Computed values

Formula & Case & Functional & Remark & Fermi contact term of the ¹H hyperfine interaction [MHz] & Smallest-magnitude eigenvalue of the ¹H hyperfine matrix [MHz] & Intermediate-magnitude principal value of the ¹H hyperfine tensor [MHz] & Principal value of A(¹H) with the largest magnitude [MHz] \\
\hline
amorphous Ga-Zn oxide (Ga:Zn = 1:1) & H atom (neighbours Zn at 1.58 Å (which has 3 O), Ga at 1.79 Å (4 O); nearest O at 2.34 and 2.59 Å) at an O vacancy holding one H (charge 0; as H on metal; the missing O was bonded to 1 Ga and 3 Zn; nearest metals Zn at 1.8 Å, Ga at 1.9 Å, Zn at 1.9 Å, Zn at 2.0 Å and Zn at 3.7 Å) & HSE06 on r2SCAN geometries & not checked against measurements; a learned potential made the glass; it may ionize in a larger cell; this form is never the stable one in HSE06 & 87 & 81.0 & 82.0 & 97.0 \\
amorphous Ga-Zn oxide (Ga:Zn = 5:1) & H atom (neighbours Ga at 1.58 Å (which has 3 O), Ga at 1.77 Å (4 O); nearest O at 2.30 and 2.46 Å) at an O vacancy with two H 3.8 and 4.0 Å away (charge +1; as unbonded H and H on metal; the missing O was bonded to 3 Ga; the metals nearest to the vacant site are Ga at 1.7 Å, Ga at 2.1 Å, Ga at 2.5 Å, Ga at 3.0 Å and Ga at 3.4 Å) & LAK on r2SCAN geometries & a learned potential made the glass; this form is never the stable one in HSE06 & 4.3 & 2.3 & 2.5 & 8.0 \\
amorphous In2O3 & H atom (neighbours In at 1.86 Å (which has 5 O), In at 1.93 Å (5 O); nearest O at 2.47 and 2.51 Å) at an O vacancy with one H 3.3 Å away (charge 0; as H on metal; the missing O was bonded to 3 In; the metals nearest to the vacant site are In at 1.6 Å, In at 2.1 Å, In at 2.4 Å, In at 3.1 Å and In at 3.8 Å) & DFT-r2SCAN & not checked against measurements; a learned potential made the glass; this form is never the stable one in HSE06 & 12.6 & 11.6 & 11.9 & 14.2 \\
low-density a-InGaZnO4 (ρ = 5.53 g/cm³) & H atom (neighbours In at 1.78 Å (which has 3 O); nearest O at 2.73 and 2.77 Å) at an O vacancy with one H 2.6 Å away (charge 0; as H on metal; the missing O was bonded to 4 In; the metals nearest to the vacant site are In at 2.1 Å, In at 2.2 Å, In at 2.6 Å, In at 2.7 Å and Ga at 3.6 Å) & HSE06 on r2SCAN geometries & not checked against measurements; a learned potential made the glass; this form is never the stable one in HSE06 & 64.7 & 63.2 & 64.1 & 66.8 \\